DFT results

[DFT-r2SCAN] low-density amorphous InGaZnO₄ (5.24 g/cm³), Zn atom (bonded to 4 O; 3.10 Å from the defect) at an O vacancy holding two H (charge +2; as one H on metal and a hydroxyl; the missing O was bonded to 2 Ga and 1 Zn; nearest metals Ga at 1.8 Å, Zn at 2.0 Å, Ga at 2.7 Å, Zn at 3.1 Å and Zn at 3.6 Å) (remark: not checked against measurements; a learned potential made the glass; without the cell's charged background, about 0.2 eV higher per unit of positive charge; with the core hole its sign may differ): initial-state chemical shift of the Zn 1s binding energy from its mean in the defect-free film = 0.33 eV, Zn 1s BE shift (initial state only, same atom, defective minus pristine) = 0.15 eV